DFT results

With r²SCAN, we obtain for the (0001) surface of Cs2Ba2Zn3P4 [P-3m1] a surface energy of 0.24 J/m². With r²SCAN, we obtain for a (100)-oriented Ba5O4 surface [I4/m] a surface energy of 0.31 J/m². With r²SCAN, we obtain for the (213) surface of TaRe2 [I4/mmm] a surface energy of 3.22 J/m². With r²SCAN, we obtain for the (10-11) surface of Mn2Ni3Ga [P63/mmc] a surface energy of 1.98 J/m². Calculations on a (0001)-oriented Ca4S3Se2Sn surface [R-3m] with r²SCAN (remark: may be polar) yield a surface energy of 1.62 J/m². With r²SCAN, we obtain for a (100)-oriented Fe4HfSc surface [F-43m] a surface energy of 2.41 J/m². Calculations on a (110)-oriented Cl2HgI2Rb2 surface [P2_1/m] with r2SCAN+rVV10 yield a surface energy of 0.23 J/m². Calculations on a (10-11)-oriented Hf4Ir2MnRe surface [R-3m] (ISPIN = 1) with r²SCAN yield a surface energy of 2.75 J/m².